Q: What does r2SCAN+SOC + Boltzmann transport with a constant relaxation time give for ScPtGe (Pnma) (r2SCAN structure, axes b < a < c) (remark: the same calculation in r2SCAN missed its lab check on Hall coefficients for a constant mean free path; so anisotropic that a polycrystal's value can lie far from the mean)?
A: The low-field ordinary Hall constant at 295 K for a field applied along the a direction (positive if hole-like) is 7.10 ×10⁻¹⁰ m³/C, the ordinary Hall coefficient for B ∥ b and ωcτ ≪ 1 at 295 K (RH < 0 for electrons) is 1.35 ×10⁻¹⁰ m³/C, the low-field ordinary RH (295 K, H ∥ c) is 2.48 ×10⁻¹⁰ m³/C and the direction-averaged ordinary low-field Hall coefficient RH at 295 K (negative for electrons) is 3.64 ×10⁻¹⁰ m³/C.